Task: estimate the r2SCAN on r2SCAN+rVV10 geometries result for a surface O atom (bonded to 3 Hf, and to Cl of the adsorbate; 2.6 Å below the adsorbate-free surface's top heavy atom) beside intact adsorbed ClF3 on amorphous HfO2 with 6.7 F per nm² (coverage 0.84 per nm²) (remark: one small patch, and a learned potential made the glass; the surface is metastable, as it has a lower form; partly dissociated, with a bond stretched by over 18%; at best metastable, as a reacted form is lower).
Answer: Bader charge of O (ground state) -1.16 e and Bader charge of O (with the core hole, counting its charge) -0.76 e

Q: What does r2SCAN give for Cl on O's site next to Si on Zr's site in monoclinic ZrO2 (P21/c) (charge -1, on the O site with 3 Zr at 2.05 to 2.16 Å)?
A: The Bader charge of O (one atom 1.9 Å from the defect's centre) is -1.48 e, the Bader charge of O (one atom 2.4 Å from the defect's centre) is -1.52 e, the Bader charge of O (one atom 2.5 Å from the defect's centre) is -1.30 e, the Bader charge of Zr (one atom 2.8 Å from the defect's centre) is 2.54 e, the Bader charge of O (one atom 3.0 Å from the defect's centre, the lower in value of 2 sorts there) is -1.30 e and the Bader charge of O (one atom 3.0 Å from the defect's centre, the higher in value of 2 sorts there) is -1.24 e.

Task: estimate the r2SCAN on r2SCAN+rVV10 geometries result for an O atom (in AlClHO; bonded to H and Al; accepting an H bond from O) of the adsorbed product of the step O-AlCl2* + H2O → O-AlCl(OH)* + HCl (earlier: AlCl3 monomer binds at O-H and loses Cl as HCl) on hydroxylated h-La2O3(0001) with 10.0 OH nm⁻² (surface concentration Γ = 0.83 nm⁻²) (remark: one of several forms of this termination; the surface is metastable, as it has a lower form; the product may have lower forms).
Answer: Bader charge of O (ground state) -1.47 e